DFT results

Be2Zn3Se4Te [R3m], -1% biaxial strain in the (11-20) plane by DFT (PBEsol) => minimum optical phonon frequency ω_min at the Γ point (imaginary modes negative) 39.04 1/cm
Pb2HgSnS4 [Pmm2, orthorhombic] by PET-OMAD-S (machine-learned potential) => minimum optical phonon frequency ω_min at the Γ point (imaginary modes negative) -35.73 1/cm